First-principles data

adsorbed BH3 on Mo(110) (cyclopentadienyl precoverage 2.3 nm⁻²), slab area 1.75 × 10⁻¹⁴ cm² per cell by r2SCAN+rVV10//rev-vdW-DF2 (remark: the same calculation in rev-vdW-DF2 missed its lab check on clean surfaces) => surface binding energy of the adsorbate, Eb (negative if bound) -3.39 eV
O-deficient site (V_O) with 2 F added, close to the monoclinic HfO2(001)/a-SiO2 interface, within monoclinic HfO2, 0.5 Å away from interface no. 2 by r²SCAN (remark: one site in one model; includes a wider rearrangement of the stack; not checked against measurements) => passivation reaction energy (negative if exothermic) exchanging atoms with F2 molecules (Fermi level at mid-gap of monoclinic HfO2) -10.76 eV, passivation reaction energy (negative if exothermic) from 2 HF, releasing H2 (Fermi level at mid-gap of monoclinic HfO2) -5.12 eV
α-aluminum oxide, Se substitutional on O (Se(O)), charge +1, spin 1/2, about C2 symmetry, nucleus: O with 4 Al at 1.89 to 2.05 Å, 2.72 Å from the atom with the most spin, mean of 2 alike by r2SCAN on HSE06 geometries (remark: this charge is never the stable one; in a test radical the isotropic part was over 25% off the all-electron value) => Fermi contact hyperfine coupling a_iso of ¹⁷O -36.6 MHz, electron–nuclear dipolar coupling constant T for ¹⁷O (A∥ = A_iso + 2T) -13.8 MHz
wurtzite Al0.67Sc0.33N with Zn on 2.08% of the cation sites and Si on 2.08% of the cation sites, stress-free, one quasi-random Al30Sc16SiZnN48 cell, uniform polarization reversal through the layered hexagonal structure by PBEsol (remark: not checked against measurements) => ferroelectric switching energy barrier 58.0 meV per formula unit, ΔE between final and initial polarization states, E_final − E_initial, with dopants kept on their original sites 7.2 meV per formula unit, spontaneous polarization Ps (half the switched charge along c) 109.5 μC/cm²
sinoite (disilicon dinitride oxide), Ni substitutional on Si (Ni(Si)), charge -1, spin 3/2, about C1 symmetry, nucleus: O with 2 Si at 1.62 to 1.63 Å, 4.33 Å from the atom with the most spin by r2SCAN on HSE06 geometries (remark: in a test radical the isotropic part was over 25% off the all-electron value) => Fermi contact hyperfine coupling a_iso of ¹⁷O -1.04 MHz, electron–nuclear dipolar coupling constant T for ¹⁷O (A∥ = A_iso + 2T) -0.54 MHz
amorphous In-Ga-Zn oxide (In:Ga:Zn = 1:1:2), O atom (bonded to 1 Ga and 2 Zn; 2.07 Å from the defect) at interstitial H (charge +1; as a hydroxyl; nearest metals Ga at 2.4 Å, Zn at 2.5 Å, Ga at 2.7 Å, Zn at 2.8 Å and In at 2.9 Å) by r²SCAN (remark: not checked against measurements; a learned potential made the glass; without the cell's charged background, about 0.2 eV higher per unit of positive charge; with the core hole its sign may differ) => initial-state O 1s core-level shift (CLS) from the mean O binding energy in the defect-free film 0.38 eV, initial-state oxygen 1s core-electron binding energy minus that of the same atom without the defect 0.45 eV
β-Si3N4(0001) with 6.0 NH2 and 6.0 NH per nm², band of the Hf-N stretch of NH2 bonded to Hf (the lower in wavenumber of 2 such; one mode per cell) at the reacting site before the step N-HfCl(NH2)2* + NH3 → N-Hf(NH2)3* + HCl (earlier: HfCl4 binds at N-H and loses Cl as HCl, then NH3 replaces the grafted group's Cl with NH2, releasing HCl (twice)), 1.5 nm² cell by rev-vdW-DF2 (remark: such values missed their lab check in r2SCAN+rVV10; less sure, as it couples to atoms that were held) => harmonic frequency ω 471 cm⁻¹
fluorinated monoclinic HfO2(001) surface with 7.6 bridging F atoms per nm², surface Hf atom (bonded to 4 O and 2 F, and to C of the adsorbate; 1.0 Å below the adsorbate-free surface's top heavy atom) beside intact adsorbed C2H4, adsorbed at an areal density of 0.95/nm² by r2SCAN ΔSCF on r2SCAN+rVV10 geometries (remark: its lab check passed, but had no case like this; one of several forms of this termination; the surface is metastable, as it has a lower form; its calibration, in a metal, may not carry over; less sure for a transition metal in a compound) => binding energy Eb of the hafnium 4f7/2 level with respect to the vacuum level of the surface without adsorbates (calibrated to one measured line) 22.73 eV
aqueous Y-O scission with OH⁻ as the etching species (Y(OH)2(H2O)-OY(OH)2(H2O) cluster for Y2O3), explicit solvation by 3 extra waters, 1 molar etchant, hydrolytic mechanism by ωB97M-V/SMD//B3LYP-D4 (remark: this method missed its lab check; includes the metal's uptake of water; the metal may hold too few waters; forms with a further bridge, which can be much lower, were left out) => Gibbs free energy change from the separated reactants to the product complex at 25 °C -51.2 kJ/mol
bare GaSb(110), etch step (*Sb)2(*SbCl)GaCl → the surface without it + GaCl(g) (GaCl leaving; once the site has reacted with 1 Cl2), 1.58 nm² cell by r2SCAN+rVV10 (remark: it's only for a move to another site; the saddle may be that of another motion) => zero-point energy correction to the barrier height -0.04 eV
α-cristobalite SiO2(101) with 4.9 Si-CH3 per 100 Å², etch step (*O)3Si(CH3) + HCl(g) → (*O)2SiCl(CH3) + *OH (HCl breaking the Si-O back bond), simulation box with 1.63 nm² in-plane area by r2SCAN+rVV10 => Si-Cl distance at the transition state (a bond that the reaction forms) 2.25 Å, O-H distance at the transition state (a bond that the reaction forms) 0.97 Å, scissile Cl–H bond length in the transition structure 2.33 angstrom, scissile Si–O bond length in the transition structure 2.07 angstrom
F⁻ formation from gaseous TaF4(NiPr2) by electron-induced ion-pair dissociation, leaving a rearranged TaF3(NiPr2)⁺ fragment by B2GP-PLYP-D3(BJ)//ωB97X-D3(BJ) (remark: not checked against measurements) => thermodynamic threshold energy at 0 K 8.69 eV
gaseous MoO2(NMe2)2, name: bis(dimethylamido)dioxomolybdenum by binary-encounter-Bethe (BEB) theory on G0W0 levels//ωB97X-D3(BJ) (remark: not checked against measurements) => total electron-impact ionization cross section at 70 eV 24.6 Å², total electron-impact ionization cross section at 100 eV 24.3 Å², total electron-impact ionization cross section at 200 eV 19.8 Å², total electron-impact ionization cross section at 500 eV 11.9 Å², total electron-impact ionization cross section at 1000 eV 7.24 Å²
amorphous oxide of Ga and Zn in the atomic ratio 5:1, Ga atom (bonded to 5 O; 3.98 Å from the defect) at interstitial H (charge -1; as a hydroxyl; nearest metals Zn at 2.3 Å, Ga at 2.3 Å, Ga at 2.4 Å, Ga at 2.7 Å and Ga at 3.0 Å) by LAK on r2SCAN geometries (remark: such values missed their lab check; a learned potential made the glass; metals trap two of the electrons; includes a lasting rearrangement of the glass) => gallium-71 quadrupolar coupling C_Q 9.3 MHz
bare Ru(0001) surface, Cl atom (bonded to Nb) of intact adsorbed NbCl5, adsorbed at an areal density of 0.99/nm² by r2SCAN ΔSCF on r2SCAN+rVV10 geometries (remark: not checked against measurements; a charge-transfer final state, so the main line may lie higher) => ΔEB(Cl 2p3/2) + Φ(adsorbate-free surface), relative to the average over 5 Cl bonded to Nb in gaseous NbCl5 -3.36 eV, final-state (screening) part of the Cl 2p3/2 shift (relative to Cl bonded to Nb in gaseous NbCl5, a mean over 5 such atoms, after adding the adsorbate-free surface's work function) -1.94 eV
amorphous mixed oxide of indium, gallium and zinc in the atomic proportions 3:1:2, In atom (bonded to 5 O; 3.23 Å from the defect) at an O vacancy (charge 0; the missing O was bonded to 1 In and 2 Zn; nearest metals Zn at 1.7 Å, Zn at 1.8 Å, In at 1.8 Å, In at 3.2 Å and Ga at 3.5 Å) by r²SCAN (remark: such values missed their lab check, which had only other elements; a learned potential made the glass) => C_Q (e²qQ/h) of ¹¹⁵In -197 MHz, EFG tensor asymmetry 0.43
single Zn atom adsorbed at an A-type, square-microfaceted step of Ir(111) by PBEsol (remark: the same calculation in r2SCAN+rVV10 missed its lab check on metal adatoms) => adatom adsorption energy at the lower step edge, referenced to the isolated atom (negative if bound) -3.072 eV
the reaction Ni(iPr-amd)2* → Ni(CH3CH(CH3)NC(CH3)NC(CH3)CH3)(iPr-amd)* + H* on Al/Ni-terminated NiAl(110) precovered with 0.6 iPr-amd per nm², 1.64 nm² cell, iPr-amd: N,N'-diisopropylacetamidinate by rev-vdW-DF2 (remark: this method missed its lab check on clean surfaces' barriers; the clean surface was searched harder than the layer; it binds differently on the clean surface) => transition-state destabilization relative to the clean surface, both energies referenced to the gas (positive = less stable) 0.62 eV
monoclinic zirconium dioxide (No. 14), complex of a Cl substitutional on O and a Sr substitutional on Zr (Cl(O)–Sr(Zr)), charge +4, at a 3-fold site of O, C1 symmetry, atom: the defect's Cl, with 2 O, 3 Zr and 1 Sr as neighbours by HSE06 at r2SCAN's lattice => Einstein frequency along the stiffest axis (all other atoms fixed) 510 cm⁻¹
MgO (magnesium oxide), complex of a Na substitutional on Mg and an O vacancy (Na(Mg)–V(O)), charge -1, atom: Mg with 5 O at 2.12 Å, 2.1 Å from the defect by r²SCAN (remark: leaves out electrons in basins with no nucleus) => ground-state Bader charge of Mg 1.62 e, Mg Bader charge variation ΔQ with respect to the perfect lattice -0.05 e
reaction Al(CH3)2Cl* → Al(CH3)2* + Cl* on Al/Sc-terminated Al3Sc(111) precovered with 2.5 (MeCp) per nm², slab area 2.03 × 10⁻¹⁴ cm² per cell by harmonic transition-state theory on optB88-vdW//rev-vdW-DF2 (remark: the same calculation in rev-vdW-DF2 missed its lab check on clean surfaces' barriers; the surface itself rearranges; the layer rearranges into a higher form than its reference, and a lower one may exist; may include a further rebuilding of the surface; may be too fast, as any rise to the separated fragments isn't counted) => log10 of the forward rate constant in s⁻¹ at 200 °C 8.5, log10 of the forward rate constant in s⁻¹ at 300 °C 9.1, log10 of the forward rate constant in s⁻¹ at 400 °C 9.6, log10 of the reactive uptake coefficient at 300 °C, excluding site blocking by the layer -1.3
amorphous In2O3, O atom (bonded to 4 In; 3.00 Å from the defect) at an O vacancy with one H 2.6 Å away (charge -1; as H on metal; the missing O was bonded to 4 In; the metals nearest to the vacant site are In at 1.8 Å, In at 2.1 Å, In at 2.3 Å, In at 3.0 Å and In at 3.9 Å) by LAK on r2SCAN geometries (remark: such values missed their lab check; a learned potential made the glass; it may ionize in a larger cell; metals trap two of the electrons, and in HSE06 such forms are almost never as stable as charge +1) => electric quadrupole coupling constant C_Q of the O-17 nucleus 3.73 MHz
rutile SnO2 (P42/mnm), Mo on Sn's site, net spin 1 μB at charge +1 and 2 μB at charge 0 by HISS (remark: such values missed their lab check) => full width at half maximum of the emission band at 0 K for hole capture at charge 0 0.60 eV
ZnO (zinc oxide), complex of a Li substitutional on Zn and a Na substitutional on Zn (Li(Zn)–Na(Zn)), most favourable atomic arrangement for each defect charge by r²SCAN (remark: the pair may not be bound; not checked against measurements) => minimum principal component of the elastic dipole tensor, charge state -2, Fermi level at the valence band maximum (positive for expansion) 0.5 eV, intermediate principal component of the defect elastic dipole in charge state -2, Fermi energy at the valence-band maximum, positive for a defect that expands the host 0.9 eV, largest principal elastic dipole component, q = -2, Fermi level referenced to and set at the VBM (positive sign for lattice dilation) 0.9 eV
second TS in the aqueous Sn-O bond-breaking reaction between H3PO4 and the Sn(OH)3-OSn(OH)3 cluster model of SnO2, 6 further explicit waters, etchant at 1 mol/L, a path on which the metal first binds the new group; at this point: Sn-O forms and Sn-O breaks by B3LYP-D4/C-PCM => d(Sn–O) for the bond to the leaving group 3.018 angstrom, absolute value of the imaginary frequency 75 cm⁻¹, tin–oxygen separation along the forming bond 2.337 angstrom, attack angle relative to the bond to the leaving group 137 °
CaSi2 (calcium disilicide) (No. 166), complex of O at an interstitial site and a Si vacancy (O(i)–V(Si)), Si vacancy (6c, nearest neighbour Si at 2.38 Å) by r2SCAN + defect scattering theory (remark: not checked against measurements) => direction-averaged residual resistivity per atomic percent in the dilute limit 98.8 μΩ cm per at.%, dρ_0,a/dc (c → 0) 82.4 μΩ cm per at.%, c-axis residual resistivity per atomic percent in the dilute limit 132 μΩ cm per at.%
Ga-site-doped GaP (F-43m) with 3.9×10²⁰ Sn atoms per cm³ (1.56% of that sublattice), periodic charge-neutral doping, pristine r2SCAN lattice constants, SOC not included by TASK on r2SCAN geometries (remark: not checked against measurements; its carriers are neither clearly free nor bound) => energy of the L valley above the CBM (undoped) 0.232 eV, CBM-referenced Gamma-valley energy of the dopant-free host 0.797 eV
Zn at the symmetric Σ5 (210)[001] tilt GB in W (bcc), taking the place of tungsten atoms, 1.11 solute atoms per square nanometre by r²SCAN => minimum Zn-W distance 2.51 angstrom, Bader charge of the Zn solute -0.37 e, normal expansion relative to the clean grain boundary -0.02 angstrom
aqueous cleavage of the Si-Si bond of SiH(OSiH3)(SiH3)-SiH3 (a cluster model of silicon's native oxide) by HF2⁻ with NH4⁺, explicit solvation by 3 extra waters, 1 molar etchant in preassociated form, associative channel by ωB97M-V/SMD//B3LYP-D4 (remark: this method missed its lab check) => electronic energy of the entrance-channel complex relative to the separated-reactant asymptote -26.6 kJ/mol, Eel(TS1) − Eel(separated reactants) for Si–F bond formation with 2 H transfers -2.0 kJ/mol, electronic energy of adduct IM1 with respect to the separated reactants -23.5 kJ/mol, electronic energy of transition state 2, where the silicon–silicon bond breaks, relative to infinitely separated reactants 20.7 kJ/mol, Eel(INT2, bond cleaved, new group on the center) − Eel(separated reactants) 15.9 kJ/mol, electronic energy of the third transition state relative to the separated reactants (Si-F forms and 3 H transfers) 29.4 kJ/mol
interstitial F in amorphous InGaZnO4 of low density (4.75 g/cm³), at a site where it rests at charge -1 as a fluoride ion, with F bonded to In at 2.10 Å, In at 2.23 Å, Fermi level at the conduction band minimum, against ½F2 by HSE06 (remark: a learned potential made the glass; not checked against measurements; one site in one model; includes a lasting rearrangement of the glass) => defect formation energy E^f[X^q] for q = -1 -3.87 eV
amorphous oxide of In and Zn in the atomic ratio 1:2, Zn atom (bonded to 4 O; 3.24 Å from the defect) at an O vacancy holding one H (charge -1; as H on metal; the missing O was bonded to 4 Zn; nearest metals Zn at 1.7 Å, Zn at 1.8 Å, Zn at 2.3 Å, Zn at 3.2 Å and Zn at 3.4 Å) by r²SCAN (remark: such values missed their lab check; a learned potential made the glass; it may ionize in a larger cell; metals trap two of the electrons, and in HSE06 such forms are almost never as stable as charge +1; includes a lasting rearrangement of the glass) => ⁶⁷Zn C_Q 6.4 MHz, EFG tensor asymmetry 0.78
Al(CH3)2F on Pt(111) by rev-vdW-DF2 (remark: a bond is so stretched that an adsorbate may be little more than its pieces) => minimum adsorbate–surface Al–Pt distance 2.36 angstrom, minimum adsorbate–surface C–Pt distance 2.12 angstrom, length of the Al–C bond in the adsorbed state 2.55 angstrom, length of the Al–F bond in the adsorbed state 1.66 angstrom